Simulation summary

InGaAl2O6 (space group R-3, no. 148)
functional: DFT (LDA)
average electron effective mass: 0.32 m₀

Ba3Hf2O7 (space group I4/mmm, no. 139), -0.75% equibiaxial strain in (100)
functional: DFT (r2SCAN)
calculated direct gap Eg,dir: 4.233 eV

Ga3AlN2Sb2 (space group P3m1, no. 156)
functional: SevenNet-0 (machine-learned potential)
ΔEf: -0.28 eV/atom

AlB2N3 (space group Cm), at 2.5 GPa
functional: r2SCAN+rVV10
lowest optical phonon frequency at Γ (imaginary shown as negative): 155.7 cm^-1
isotropic average of the lattice thermal conductivity tensor at 300 K: 187.6 W/(m K)
lattice thermal conductivity (κxx + κyy + κzz)/3 at 300 K with one isotope per element: 196.5 W/(m K)

LuZn3InO6 (space group R3m)
functional: SevenNet-l3i5+D3(BJ) (machine-learned potential)
bulk elastic modulus: 137 GPa

L12 TaRh3
functional: PBEsol+DMFT
highest long-lived on-site d-electron moment in the paramagnetic (PM) phase: 0.062 μ_B
largest instantaneous d-electron local moment: 1.262 μ_B
mass enhancement m*/m: 1.130

FeCo5Te6 (space group R-3, no. 148)
functional: hybrid DFT (HSE06)
calculated bandgap: 0.00 eV

LiTiRhPb (space group F-43m, no. 216)
functional: PET-OMAD-S+D3(BJ) (machine-learned potential)
remark: without LO-TO splitting
highest Γ-point phonon frequency: 400 cm^-1

Y2Ni2Te (space group P-6m2, no. 187), +1% equibiaxial strain in (0001)
functional: DFT (r2SCAN)
density of states N(E) averaged over approximately EF ± 0.2 eV: 1.091 states/eV per atom
elastic strain energy: 1.593 meV/atom
avg. in-plane stress (+ = tension): 1.202 GPa

BiVO4 (space group Pbcn)
functional: hybrid DFT (HSE06)
calculated direct gap Eg,dir: 3.746 eV

Pt3Zn2Sb (space group P-3m1, no. 164)
functional: DFT (PBEsol)
ΔEf: -0.32 eV/atom

TiIrCoGe (space group I-4m2, no. 119), +1% axial strain in the [001] direction
functional: SG4
lowest optical phonon frequency at Γ (imaginary shown as negative): 122.3 cm^-1